Simulation summary

r²SCAN+U run on CaFeF4 [C2/c, no. 15] finished: rms displacement u_rms of Ca along [100] at T = 298 K = 0.089 Å, rms displacement u_rms of Ca along [010] at T = 298 K = 0.085 Å, rms thermal displacement of Ca atoms parallel to c at 298 K = 0.090 Å, rms displacement u_rms of Fe along [100] at T = 298 K = 0.086 Å, rms displacement u_rms of Fe along [010] at T = 298 K = 0.094 Å, rms thermal displacement of Fe atoms parallel to c at 298 K = 0.077 Å
r²SCAN+U run on SrCr2O4 [Pmmn] finished: average vibrational frequency of the strontium atoms = 147 cm^-1, average vibrational frequency of the chromium atoms = 318 cm^-1, average vibrational frequency of the oxygen atoms = 460 cm^-1
r2SCAN run on HfCuGe2 [P4/nmm, no. 129] finished: temperature coefficient of resistance (TCR) at 300 K = 0.36 % per K, specific electrical resistance at 77 K = 3.3 μΩ-cm, 8 nm wire resistivity at 300 K along the best of three axes = 33 μΩ-cm, current-weighted MFP at 300 K = 7.1 nm, Drude momentum relaxation time at 300 K = 9.5 fs, electronic heat conductivity λe at 300 K by the Wiedemann–Franz–Lorenz law = 34 W/(m·K)
HSE06+SOC run on Ag2SO4 [I-42m], holes finished: maximum S²σ/τ at 300 K = 4.5 ×10¹⁰ W/(m K² s), maximum S²σ/τ at 600 K = 12 ×10¹⁰ W/(m K² s), maximum S²σ/τ at 900 K = 21 ×10¹⁰ W/(m K² s)
HSE06+SOC run on MgTa2O6 [Pbcn], electrons finished: absolute Seebeck coefficient S(T = 900 K) at doping level N = 1e+18 cm⁻³ = -809 μV K⁻¹, absolute Seebeck coefficient S(T = 900 K) at doping level N = 1e+19 cm⁻³ = -611 μV K⁻¹, absolute Seebeck coefficient S(T = 900 K) at doping level N = 1e+20 cm⁻³ = -413 μV K⁻¹, absolute Seebeck coefficient S(T = 900 K) at doping level N = 1e+21 cm⁻³ = -216 μV K⁻¹
r2SCAN run on TmBi2O4Br [P4/mmm] finished: rms thermal displacement of Tm atoms parallel to c at 298 K = 0.087 Å, Tm RMS displacement ⊥ c at 298 K = 0.070 Å, rms thermal displacement of Bi atoms parallel to c at 298 K = 0.076 Å, Bi RMS displacement ⊥ c at 298 K = 0.072 Å, rms thermal displacement of O atoms parallel to c at 298 K = 0.094 Å, O RMS displacement ⊥ c at 298 K = 0.079 Å
r2SCAN run on SrCa3Si2 [Pmc21], at 600 K finished: lattice thermal conductivity (kL) = 0.97 W/(m·K), monoisotopic lattice thermal conductivity = 0.98 W/(m·K), lattice thermal conductivity at a grain size of 100 nm = 0.87 W/(m·K), thermal diffusivity α (lattice only) = 0.69 mm²/s, CV = 1.41 MJ/(m³ K), anharmonic phonon line width in % of frequency (heat-capacity-weighted average) = 4.7
r2SCAN run on tellurium trioxide [Pnma, no. 62], T = 600 K finished: median free path of the heat carriers = 32 nm, median group velocity of heat-carrying phonons = 4.8 km s⁻¹, median phonon scattering time for heat-carrying modes = 6.7 ps